{"formula": "hexagonal Mo2WN", "sg": "P6_3/mmc", "xc": "SevenNet-0 (machine-learned potential)", "lowest zone-center optical phonon frequency (negative if imaginary) [cm^-1]": 40.39}
{"formula": "Lu3NbO7", "sg": "Pnma", "xc": "DFT (PBEsol)", "lowest zone-center optical phonon frequency (negative if imaginary) [cm^-1]": 40.85, "mean electronic dielectric constant ε∞": 4.972, "static refractive index n(0) averaged over directions": 2.230}
{"formula": "orthorhombic Ni4HfSi3", "sg": "Cmm2", "xc": "DFT (PBEsol)", "lowest zone-center optical phonon frequency (negative if imaginary) [cm^-1]": 78.88}
{"formula": "NbRuFeIn", "sg": "F-43m", "xc": "PET-OMat-S (machine-learned potential)", "lowest zone-center optical phonon frequency (negative if imaginary) [cm^-1]": 162.4}
{"formula": "hexagonal In2HfC", "sg": "P6_3/mmc", "xc": "BEEF-vdW", "lowest zone-center optical phonon frequency (negative if imaginary) [cm^-1]": 30.54}
{"formula": "orthorhombic C3H5N3O8", "sg": "Cmc2_1", "case": "under 8 GPa", "xc": "MACE-MPA-0+D3(BJ) (machine-learned potential)", "lowest zone-center optical phonon frequency (negative if imaginary) [cm^-1]": -53.38}
{"formula": "monoclinic Li9Zn2", "sg": "C2/m", "xc": "MACE-MPA-0 (machine-learned potential)", "lowest zone-center optical phonon frequency (negative if imaginary) [cm^-1]": 75.72}
{"formula": "tetragonal TiNbV2Pd12", "sg": "I4/mmm", "xc": "MACE-MPA-0 (machine-learned potential)", "lowest zone-center optical phonon frequency (negative if imaginary) [cm^-1]": 61.99}
{"formula": "Ir3CuN", "sg": "Pm-3m", "xc": "PET-OMat-S (machine-learned potential)", "lowest zone-center optical phonon frequency (negative if imaginary) [cm^-1]": -117.2}
{"formula": "monoclinic In8AsP3Sb4", "sg": "C2", "xc": "PET-OMAD-S (machine-learned potential)", "lowest zone-center optical phonon frequency (negative if imaginary) [cm^-1]": 36.91}
{"formula": "tetragonal NaFeP", "sg": "P4/nmm", "xc": "vdW-DF-cx", "lowest zone-center optical phonon frequency (negative if imaginary) [cm^-1]": 184.1}
{"formula": "tetragonal TiMnRu2", "sg": "P4/mmm", "xc": "DFT (PBEsol)", "lowest zone-center optical phonon frequency (negative if imaginary) [cm^-1]": 142.7}
{"formula": "rhombohedral Cd4MgIn3", "sg": "R-3m", "xc": "PET-OMat-S (machine-learned potential)", "lowest zone-center optical phonon frequency (negative if imaginary) [cm^-1]": 11.71}
{"formula": "monoclinic PbCdSeTe", "sg": "P2/m", "xc": "PET-OMat-S (machine-learned potential)", "lowest zone-center optical phonon frequency (negative if imaginary) [cm^-1]": -48.39}
{"formula": "rhombohedral CaPbC2O6", "sg": "R-3", "xc": "DFT (PBEsol)", "lowest zone-center optical phonon frequency (negative if imaginary) [cm^-1]": 46.26}
{"formula": "tetragonal LiGa3As2Se2", "sg": "P-4m2", "xc": "MACE-MPA-0 (machine-learned potential)", "lowest zone-center optical phonon frequency (negative if imaginary) [cm^-1]": 54.34}